When the reaction H* + H* → H2(g) (recombinative desorption) at the two atoms of one dimer (Si-H and Si-H) on H-covered Si(001)-2×1, with one Ge atom in the nearest like top site that isn't bonded to the site (2.36 nm² cell) is calculated with transition-state theory on HSE06-D3(BJ)//r2SCAN+rVV10 with a CCSD(T) cluster correction (remark: r2SCAN+rVV10 missed its lab check on barriers), the log10[k(400 °C)/s⁻¹] is -7.6, the log10[k(600 °C)/s⁻¹] is -2.8, the log10[k(800 °C)/s⁻¹] is 0.2 and the log10[k(1000 °C)/s⁻¹] is 2.3.
When the reaction O-GaEt2* + NH3 → O-GaEt(NH2)* + C2H6 (co-reactant's ligand exchange; following O-H* + GaEt3 → O-GaEt2* + C2H6; the grafted Ga is bonded to one O and one OH of the surface) on α-cristobalite SiO2(101) with 4.9 single silanols per nm² (1.63 nm² cell) is calculated with transition-state theory on r2SCAN+rVV10 (remark: this method missed its lab check on barriers), the base-10 logarithm of the rate constant (s⁻¹) at 400 °C, with the adsorbed state as the initial state is 4.1.
We ran transition-state theory on HSE06-D3(BJ)//r2SCAN+rVV10 with a ωB97M-V cluster correction on the reaction SbH3(g) → SbH2* + H* (dissociative adsorption) at two bonded surface atoms (bare Si and bare Si) on otherwise H-saturated Si(110) (surface cell area 1.25 nm²) (remark: r2SCAN+rVV10 missed its lab check on barriers) and found that its base-10 logarithm of the rate constant (s⁻¹) at 800 °C, with the adsorbed state as the initial state is 11.0 and its base-10 logarithm of the rate constant (s⁻¹) at 1000 °C, with the adsorbed state as the initial state is 11.2.
When the reaction H* + H* → H2(g) (recombinative desorption) at two bonded surface atoms (Si-H and C-H) on H-covered 4H-SiC(11-20) (1.07 nm² cell) is calculated with transition-state theory on RPBE//r2SCAN+rVV10 (remark: r2SCAN+rVV10 missed its lab check on barriers), the log10[k(1100 °C)/s⁻¹] is 1.7, the log10[k(1350 °C)/s⁻¹] is 3.6 and the log10[k(1600 °C)/s⁻¹] is 5.0.
We ran transition-state theory on r2SCAN+rVV10 on the reaction Cl* + H* → HCl(g) (recombinative desorption) at neighbouring atoms of two dimers in one row (Ge-Cl and Ge-H) on otherwise clean Ge(001)-2×1 with an in-plane strain of −3.0% (surface cell area 2.41 nm²) (remark: this method missed its lab check on barriers; a state with two lone dangling bonds may have a lower, spin-polarized form; the products lie above the transition state) and found that its log10[k(300 °C)/s⁻¹] is 1.8, its log10[k(400 °C)/s⁻¹] is 3.4 and its log10[k(500 °C)/s⁻¹] is 4.7.
We ran transition-state theory on rev-vdW-DF2//r2SCAN+rVV10 on the reaction O-H* + WF6 → O-WF5* + HF (first ligand exchange) on hydroxylated wurtzite ZnO(0001), with 5.6 bridging OH per nm² (1.08 nm² cell) (remark: r2SCAN+rVV10 missed its lab check on barriers; a higher saddle may lie on the way; a more strongly bound state lies off this path; other bonds change too; the polar slab has an unscreened field) and found that its base-10 logarithm of the rate constant (s⁻¹) at 100 °C, with the adsorbed state as the initial state is -8.2, its base-10 logarithm of the rate constant (s⁻¹) at 200 °C, with the adsorbed state as the initial state is -4.0, its base-10 logarithm of the rate constant (s⁻¹) at 300 °C, with the adsorbed state as the initial state is -1.3 and its base-10 logarithm of the rate constant (s⁻¹) at 400 °C, with the adsorbed state as the initial state is 0.7.
When the reaction Hf-N-H* + AlMe3 → Hf-N-AlMe2* + CH4 (next cycle's ligand exchange; following N-H* + HfCl4 → N-HfCl3* + HCl and then N-HfCl3* + NH3 → N-HfCl2(NH2)* + HCl and then N-HfCl2(NH2)* + NH3 → N-HfCl(NH2)2* + HCl and then N-HfCl(NH2)2* + NH3 → N-Hf(NH2)3* + HCl; the grafted Hf is bonded to one N and two NH2 of the surface) on β-Si3N4(0001) terminated with 6.0 NH2 and 6.0 NH groups per nm² (surface cell area 1.50 nm²) is calculated with transition-state theory on ωB97M-V//r2SCAN+rVV10 (remark: r2SCAN+rVV10 missed its lab check on barriers), the base-10 logarithm of the rate constant (s⁻¹) at 100 °C, with the adsorbed state as the initial state is -5.2, the base-10 logarithm of the rate constant (s⁻¹) at 200 °C, with the adsorbed state as the initial state is -1.5, the base-10 logarithm of the rate constant (s⁻¹) at 300 °C, with the adsorbed state as the initial state is 1.0 and the base-10 logarithm of the rate constant (s⁻¹) at 400 °C, with the adsorbed state as the initial state is 2.7.